* TiZr2TaSe8 (C2/m): GFN1-xTB (tight binding) (remark: doubtful: it relaxed to a cell whose proportions differ from the given one's by over 8%) bulk modulus 44 GPa
* cubic FeSbV: PBE+U bulk modulus 155 GPa
* Co2HfSc (No. 221): PET-OMat-S (machine-learned potential) bulk modulus 125 GPa
* GaInLu2O6 (No. 164): MACE-MPA-0+D3(BJ) (machine-learned potential) bulk modulus 151 GPa
* GeN8Si4Zr (No. 160): PET-OMAD-S (machine-learned potential) bulk modulus 252 GPa
* ordered CsCl0.5Br0.5 (No. 123): DFT-PBE bulk modulus 13 GPa
* scandium (Sc) (No. 225): DFT-PBEsol bulk modulus 54 GPa; vs lab value: Sc (α, hcp, P63/mmc): bulk modulus 56.7 GPa (300 K)
* rutile TiO2 (P42/mnm): PET-MAD-S 1.6 (machine-learned potential) bulk modulus 217 GPa; vs lab value: bulk modulus 215 GPa (rutile)
* VZr3N4 (Cmmm): PET-OMat-S (machine-learned potential) bulk modulus 234 GPa
* yttrium trichloride (YCl3) (No. 221): DFT-PBEsol bulk modulus 39 GPa
* GaInO3 (No. 194): DFT-r2SCAN bulk modulus 198 GPa
* maldonite (Au2Bi): PET-MAD-S 1.6 (machine-learned potential) bulk modulus 114 GPa
* O5SbTa (No. 6): DFT (LDA) bulk modulus 189 GPa
* Cd2SeTe3Zn2 (No. 5): DFT-PBEsol bulk modulus 48 GPa
* AgCoSi2 (No. 26): MACE-MPA-0 (machine-learned potential) (remark: doubtful: it relaxed to a cell whose proportions differ from the given one's by over 8%) bulk modulus 119 GPa
* CaCdSi2O6 (C2/c): DFT (LDA) bulk modulus 116 GPa